First-principles data

* clean m-ZrO2(-111), C atom (in C6H18N3Zr; bonded to 3 H and N; C-N 1.47 Å; one of 5 alike) of reacted Zr(NMe2)4 (split into C6H18N3Zr (on O and Zr) and C2H6N (on Zr)), surface coverage 0.75 nm⁻²: r2SCAN ΔSCF on r2SCAN+rVV10 geometries (remark: not checked against measurements; other products may be lower) ΔE_b(C 1s) vs. gas-phase Zr[N(CH3)2]4 (C bonded to 3 H and N) -0.25 eV, ΔE_B(C 1s), initial-state part (vs. C bound to 3 H and N in gas-phase Zr(NMe2)4) 0.88 eV, final-state (screening) part of the C 1s shift (relative to C bonded to 3 H and N in gaseous Zr(NMe2)4) -1.13 eV
* Ti(NH2)Br4 adsorbed on TiN(100) exposing both N and Ti atoms: RPBE//rev-vdW-DF2 (remark: the same calculation in rev-vdW-DF2 missed its lab check) formation energy taking Ti(s), HBr(g), NH3(g) and H2(g) as the reference states -6.68 eV
* MeNH2 adsorbed on bare RuAl(110), coverage 1.00 per nm², intact: rev-vdW-DF2 shortest N-Ru bond length between adsorbate and surface 2.23 Å
* reactant complex of the gas-phase ligand exchange RuOF4 + SiH3N(CH3)2 → RuO(N(CH3)2)F3 + SiH3F, calculated as a singlet: ωB97X-D3(BJ) Si-F internuclear distance for the bond formed in going from reactants to products 2.15 Å, Mayer bond order (MBO) of the Si–F bond created during the reaction 0.28
* additional H adatom on Mo(110) already carrying 4.6 H atoms/nm², surface cell area 1.75 nm²: rev-vdW-DF2 (remark: this method missed its lab check on clean surfaces; the clean surface's cell may differ in width) ΔE_ads relative to the clean surface (positive = weaker adsorption) -0.03 eV
* TiCl4 adsorbed on the bare (0001) facet of Co, intact molecule, surface coverage 1.19 nm^-2: r2SCAN+rVV10 surface deformation energy 0.34 eV, adsorbate preparation energy 3.33 eV, adsorbate-slab interaction energy, excluding deformation energies -6.36 eV, nonlocal dispersion contribution to the adsorption energy -0.78 eV, ΔZPE of adsorption 0.00 eV, highest harmonic ν̃ of the adsorbate 338 cm^-1
* clean CoSi2(111) surface with Si–Co–Si trilayer termination, O atom (bonded to O, and to Si of the surface; one of 2 alike) of intact adsorbed O2, surface coverage 0.91 nm⁻²: RPBE ΔSCF on r2SCAN+rVV10 geometries (remark: not checked against measurements; at best metastable, as a reacted form is lower; a bond of the surface opens) O 1s CLS relative to O coordinated to 2 H in an isolated H2O molecule, with the pre-adsorption surface work function added -4.08 eV
* loss of one H atom from adsorbed CCH2CHC to the Rh(211) surface, leaving CCHCHC* and H*: harmonic transition-state theory on optB88-vdW//rev-vdW-DF2 (remark: the same calculation in rev-vdW-DF2 missed its lab check on barriers) log10(k_f/s⁻¹) at 200 °C 6.8, log10(k_f/s⁻¹) at 300 °C 8.0, log10(k_f/s⁻¹) at 400 °C 8.7, log10(k_rev/s⁻¹) at 300 °C, per site at unit coverages 4.5